Computed values

crystal; space group; theory; alloy formation enthalpy from the R-3m parent compounds AgInO₂ and AgGaO₂ [meV atom⁻¹]
Ag₃In₂GaO₆; C2/m, no. 12; LDA; 11.35